r2SCAN+rVV10 run on La6GeAs2S3 in C2/m finished: electron occupation of the 5d subshell per lanthanum atom = 2.0, electron occupation of the 4f subshell per lanthanum atom = 0.2, occupied La 4f band centre relative to EF = -2.21 eV, electron occupation of the 4s subshell per germanium atom = 1.3, occupied Ge 4s band centre relative to EF = -7.56 eV, electron occupation of the 4p subshell per germanium atom = 3.0
DFT (r2SCAN) run on TiV5Mn4 in P4/mmm finished: rigidity modulus = 71.8 GPa, E = 169 GPa, transverse contraction ratio = 0.17, density = 6.32 g/cc, hydrostatic bulk modulus = 84.7 GPa, elastic anisotropy (universal index) = 0.08
DFT (r2SCAN) run on CaScRh in P4/nmm finished: average Bader charge of Ca = 1.28 e, average Bader charge of Sc = 1.36 e, average Bader charge of Rh = -2.64 e
DFT (r2SCAN) run on Y2ScSe3 in Immm finished: real relative permittivity (n² − k²) at 633 nm = -4.7, imaginary part of the dielectric function at 633 nm = 3.1
DFT (r2SCAN) run on MgAu14Ge in Amm2 finished: average Bader charge of Mg = 1.65 e, average Bader charge of Au = -0.13 e, average Bader charge of Ge = 0.24 e
DFT (r2SCAN) run on Sc3CuAl3Sn2 in P-62m finished: elastic stiffness C11 = 142 GPa, elastic stiffness C12 = 61.5 GPa, elastic stiffness C13 = 53.0 GPa, elastic stiffness C33 = 159 GPa, elastic stiffness C44 = 62.7 GPa
DFT (r2SCAN) run on Pd3Ag2Al in Cmmm finished: volume = 15.4 Å³/atom
r2SCAN+rVV10 run on Y4CuTeSe2 in P2/m (remark: metallic, and in good metals electrons carry most of the heat) finished: Pugh's ductility index (B/G) = 2.03, longitudinal elastic wave velocity (vl) = 4.51 km s⁻¹, vt = 2.46 km s⁻¹, mean sound velocity vm = 2.75 km s⁻¹, ΘD = 279 K, minimal lattice thermal conductivity (k_min) = 0.61 W/(m K)
DFT (r2SCAN) run on Mg2Ag2Au5 in P-1 finished: CIELAB lightness L* = 90, a* value = -1, color parameter b* = 15, C*ab = 15
DFT (r2SCAN) run on Sc2MgZn3 in P-3m1 finished: bulk resistivity times mean free path along the axis where the product is largest = 17.4 ×10⁻¹⁶ Ω m²
DFT (r2SCAN) run on Hf2Pt2InBi in I-42d finished: zz component of the Hf electric-field-gradient tensor in its principal axis system = -8.52 ×10²¹ V/m², ηQ(Hf) = 0.96, modulus of the hafnium nuclear quadrupole coupling e²Qq/h = 694 MHz, highest Hf NQR frequency = 134 MHz, zz component of the In electric-field-gradient tensor in its principal axis system = -1.15 ×10²¹ V/m², ηQ(In) = 0.00
hybrid DFT (HSE06) run on Rb3Pb2MnF9 in P-3m1 finished: largest sphere-integrated Mn moment magnitude = 4.25 μB
r2SCAN+U run on BiNiO(AsO4) in P-1 finished: elastic stiffness C11 = 139 GPa, elastic stiffness C12 = 49.4 GPa, elastic stiffness C13 = 46.1 GPa, elastic stiffness C22 = 154 GPa, elastic stiffness C23 = 47.7 GPa, elastic stiffness C33 = 135 GPa
DFT (r2SCAN) run on TiNb15 in Pm-3m finished: mean Ti Bader volume = 12.2 Å3, mean Nb Bader volume = 18.4 Å3
DFT (r2SCAN) run on La2BiRhO6 in P2_1/c finished: dE_g/dP = 3.1 meV/GPa, calculated volume deformation potential of the band gap aV = -0.48 eV, calculated volume deformation potential of the minimum direct band gap = -0.51 eV, hydrostatic bulk modulus = 157 GPa
r2SCAN+U run on Ca2CoSbO6 in P21/c finished: elastic stiffness C11 = 266 GPa, elastic stiffness C12 = 124 GPa, elastic stiffness C13 = 108 GPa, elastic stiffness C22 = 276 GPa, elastic stiffness C23 = 112 GPa, elastic stiffness C33 = 255 GPa
DFT (r2SCAN) run on La2PN in P2/c finished: convex hull distance ΔE_hull = 100 meV per atom, atomisation energy per atom = 5.59 eV atom⁻¹, density = 5.45 g/cc
DFT (r2SCAN) run on NiAuBi3 in C2/m finished: electron occupation of the 6p subshell per bismuth atom = 3.2, occupied Bi 6p band centre relative to EF = -3.24 eV
DFT (r2SCAN) run on NbNiZn2 in P4/mmm finished: μ_Ni = 0.15 μB
DFT (r2SCAN) run on CmAg5 in F-43m finished: formation energy E_f calculated with spin–orbit coupling (SOC) = -0.119 eV atom⁻¹, N(EF) with SOC = 0.50 per eV per atom
DFT (r2SCAN) run on TlCu6O8Br in Fm-3m finished: N(EF) with SOC = 0.16 per eV per atom
DFT (r2SCAN) run on Pd4Pt3P2 in P-1 finished: bare intraband plasma frequency ħω_p = 3.08 eV, smallest principal value of unscreened ħω_p = 2.81 eV, lowest plasmon frequency = 18.74 eV, LSPR quality factor −ε′/ε″ (λ = 633 nm) = 0.14, αs (opaque sample) = 42 %, visible light transmittance of a 10 nm film = 26 %
DFT (r2SCAN) run on ScTi3Ni4 in R-3m finished: Sc 3d PDOS at EF (states/eV/Sc atom) = 0.58, Ti 3d PDOS at EF (states/eV/Ti atom) = 0.89, Ni 3d PDOS at EF (states/eV/Ni atom) = 0.38
DFT (r2SCAN) run on K2Ca3Si3O10 in C2/c finished: conduction-band effective mass = 0.47 m_e